| compound | symmetry | system | functional | result |
|---|---|---|---|---|
| rock-salt DyP | - | (110) facet, outermost layer DyP, subsurface DyP | r²SCAN | tensile surface stress τ averaged over in-plane directions 0.9 N/m |
| δ-Ni2Al3 | P-3m1 | neutral Ni vacancy, Ni-rich | r²SCAN | formation energy before relaxation 2.27 eV; change in total magnetic moment 0.0 Bohr magnetons |
| trigonal BrCrTe | P3m1 | - | r²SCAN+rVV10 | absolute local spin moment on Cr including SOC 3.16 Bohr magnetons; absolute local spin moment on Te including SOC 0.23 Bohr magnetons; total spin moment M_spin with spin–orbit coupling (SOC) 3.01 μB per formula unit |
| CeSi2P6 | Cmc21 | (110) surface, ending in 2 P over SiP2 and, on the other side, ending in P over 2 P, CeSiP, SiP, P, Ce and P | r²SCAN | surface energy averaged over both terminations 0.91 J m⁻²; average isotropic surface stress (positive = tensile) 1.3 N/m |